Calculated properties

We ran r²SCAN ΔSCF on r²SCAN+rVV10 geometries on a surface O atom (bonded to 2 Si, and to La of the adsorbate; 1.7 Å below the adsorbate-free surface's top heavy atom) beside the adsorbed product of the step La-O-H* + Hf(NMe2)4 → La-O-Hf(NMe2)3* + HNMe2 (earlier: LaCp3 binds at O-H and loses Cp as CpH, then H2O replaces the grafted group's Cp with OH, releasing CpH (twice)) on hydroxylated α-cristobalite SiO<sub>2</sub>(101) (single silanols, 4.9 OH/nm²) (at a coverage of 0.61/nm²) (remark: its lab check passed, but had no case like this; the product may have lower forms) and found that its core-level O 1s binding energy (from the vacuum level of the adsorbate-free surface, calibrated to one measured line) is 538.15 eV, its core-level O 1s binding-energy shift (relative to the substrate's own line) is 0.18 eV, its initial-state part of the O 1s shift (relative to the substrate's own line) is 0.40 eV and its final-state (screening) part of the O 1s shift (relative to the substrate's own line) is -0.22 eV.

We ran HSE06 ΔSCF on r²SCAN+rVV10 geometries on an O atom (in C7H6O; bonded to C, and to Si of the surface) of reacted benzaldehyde (inserted into a surface Si-Si bond) on silicon (100) surface (2×1) whose dimers each carry one hydrogen atom and one OH group, with all the groups on the same side of the row (at a coverage of 0.85/nm²) (remark: its lab check passed, but had no case like this; other products may be lower) and found that its core-level O 1s binding energy (from the vacuum level of the adsorbate-free surface, calibrated to one measured line) is 536.12 eV.

When a surface O atom (bonded to 2 Al, and to Al of the adsorbate; accepting an H bond from O; level with the adsorbate-free surface's top heavy atom) beside the adsorbed product of the step O-AlMe2* + O3 → O-AlMe(CH2-OOOH)* (earlier: AlMe3 monomer binds at O-H and loses Me as CH4) on hydroxyl-covered (0001) face of alpha-Al<sub>2</sub>O<sub>3</sub> bearing 15.3 bridged OH groups per square nanometre (at a coverage of 0.73/nm²) is calculated with HSE06 ΔSCF on r²SCAN+rVV10 geometries (remark: its lab check passed, but had no case like this; the product may have lower forms), the core-level O 1s binding energy (from the vacuum level of the adsorbate-free surface, calibrated to one measured line) is 533.85 eV and the core-level O 1s binding-energy shift (relative to the substrate's own line) is -0.31 eV.

When a surface O atom (bonded to 4 Hf; 2.5 Å below the surface's top heavy atom; one of 8 alike) of HfO<sub>2</sub>(001) (monoclinic, fluorinated, bridging F: 7.6 nm⁻²) is calculated with r²SCAN ΔSCF on r²SCAN+rVV10 geometries (remark: its lab check passed, but had no case like this; one of several forms of this termination; the surface is metastable, as it has a lower form), the core-level O 1s binding energy (from the vacuum level, calibrated to one measured line) is 536.84 eV, the core-level O 1s binding-energy shift (relative to the substrate's own line) is 0.40 eV, the initial-state part of the O 1s shift (relative to the substrate's own line) is 0.24 eV and the final-state (screening) part of the O 1s shift (relative to the substrate's own line) is 0.16 eV.

When an O atom (bonded to H and C, and to Mo of the surface) of intact adsorbed MeOH on uncovered (110) face of molybdenum (at a coverage of 0.89/nm²) is calculated with RPBE ΔSCF on r²SCAN+rVV10 geometries (remark: at best metastable, as a reacted form is lower), the core-level O 1s binding energy (from the Fermi level, calibrated to one measured line) is 533.46 eV.

We ran RPBE ΔSCF on r²SCAN+rVV10 geometries on an O atom (in OH; bonded to H, and to Si and Co of the surface; donating an H bond to O) of reacted H2O2 (split into OH (on Si) and OH (on Co and Si)) on pristine CoSi<sub>2</sub>(111) terminated by a complete Si–Co–Si triple layer (at a coverage of 0.91/nm²) (remark: its lab check passed, but had no case like this; other products may be lower) and found that its core-level O 1s binding energy (from the Fermi level, calibrated to one measured line) is 531.70 eV.